compound & space group & system & method & remark & vacuum work function [eV] \\
\hline
Ga$_2$Pd$_2$PtRh & Pmc2$_1$ & (110) surface, 10.8 Å thick film & LDA & - & 4.90 \\
MnNSiY & - & (100) surface slab, ~7 Å thick, indexed on the ordered crystal's axes & r2SCAN & - & 3.74 \\
Ca$_2$Ga$_6$Y & - & (10$\bar{1}$0) surface slab, ~13 Å slab cut parallel to {11-20} of the hexagonal parent structure, with Cd occupying the outermost Ca sites & PBEsol & - & 4.56 \\
Y2Ni2Ga & Immm & (100) surface, 6.2 Å film & r2SCAN & - & 3.42 \\
AsN$_2$S$_2$Y$_6$ & C2/m & (110) surface, 15.9 Å thick film & MS-B86bl & - & 2.64 \\
C$_8$La & P6/mmm & (10$\bar{1}$1) surface, 9.5 Å thick film & PBEsol & - & 1.98 \\
AuTa$_5$ & Cmmm & (100) surface, 5.1 Å thick film & PBEsol & - & 4.09 \\
AuCo$_2$Sn$_4$ & R$\bar{3}$m & (0001) surface, 9.0 Å thick film & HSE06 & - & 4.21 \\
AlAs$_2$Zr$_6$ & - & (10$\bar{1}$0) surface slab, ~13 Å thick, indexed on the ordered crystal's axes & optB88-vdW & - & 3.75 \\
potassium hexafluoroplatinate(V) & R$\bar{3}$ & (11$\bar{2}$0) surface, 11.2 Å thick film & N12 & - & 8.52 \\
FeNi$_2$ & I4/mmm & (110) surface, 7.0 Å thick film & r²SCAN+rVV10 & - & 4.75 \\
Ga2Al2PSb3 & Cm & (010) surface, 6.3 Å film & PBEsol & doubtful & 4.95 \\
cobalt digermanide & I4/mcm & (101) surface, 3.8 Å thick film & BLYP & - & 4.16 \\
Hf3NbN4 & R-3m & (11-20) surface, 4.7 Å film & PBEsol & - & 3.73 \\
ScCuIn & P63/mmc & (11-20) surface, 9.0 Å film & HSE06 & - & 4.29 \\
MgScY$_2$ & P4mm & (110) surface, 9.9 Å thick film & SCAN+rVV10 & - & 3.23 \\
C$_4$CrNb$_2$Zr & R3m & (11$\bar{2}$0) surface, 6.3 Å thick film & PBEsol & - & 3.91 \\
Ga$_3$Mg$_4$Pt$_2$ & - & (100) surface slab, ~14 Å thick, indexed on the ordered crystal's axes & rVV10 & - & 3.34 \\
Ag$_8$MgSn$_2$ & C2/m & (110) surface, 11.8 Å thick film & PBEsol & - & 4.29 \\
MgNNi & P4/mmm & (110) surface, 8.8 Å thick film & r2SCAN & doubtful & 4.14 \\
Ba3Al2Ge4 & C2/m & (010) surface, 4.3 Å film & PBEsol & doubtful & 2.69 \\
CuAl2-type NiTa$_2$ & I4/mcm & (100) surface, 6.2 Å thick film & r2SCAN & - & 3.54 \\
Al$_3$Hf$_3$IrSi$_2$ & P$\bar{6}$2m & (10$\bar{1}$0) surface, 17.0 Å thick film & optB88-vdW & - & 3.83 \\
NbW2Mo & Immm & (010) surface, 6.7 Å film & PBEsol & - & 4.79 \\